LDA predicts that cation-codoped polar orthorhombic Hf0.5Zr0.5O2 containing Ca (3.12% of cation sites) and W (3.12% of cation sites) (stress-free, one quasi-random Hf15Zr15CaWO64 cell, single domain, axis 1 the long one and 3 along the polarization as counted from fluorite) (remark: not checked against measurements) has a piezoelectric charge constant d33 of -3.0 pm/V, a piezoelectric charge constant d31 of -1.9 pm/V, a piezoelectric charge constant d32 of -2.1 pm/V, a piezoelectric charge constant d15 of -2.0 pm/V, a piezoelectric charge constant d24 of 8.4 pm/V and a substrate-clamped piezoelectric response d33,f along c of -4.39 pm/V.